Computed values

- hydroxyl-terminated α-Al₂O₃(0001) at a bridging OH coverage of 15.3 nm⁻², surface O atom (bonded to 2 Al, and to Al of the adsorbate; accepting an H bond from O; 0.1 Å above the adsorbate-free surface's top heavy atom) beside the adsorbed product of the step O-SiMe3* + AlMe3 → O-AlMe2* + SiMe4 (earlier: SiMe3(NMe2) binds at O-H and loses NMe2 as HNMe2), at a coverage of 0.73/nm²: r²SCAN+rVV10 (remark: the product may have lower forms) smallest bond length d(O–Al) 1.80 Å, maximum bond distance r_max(O–Al) 1.89 Å, oxygen–aluminum bond distance to the adsorbate 1.78 Å, H···acceptor distance of the hydrogen bond accepted from O 2.25 Å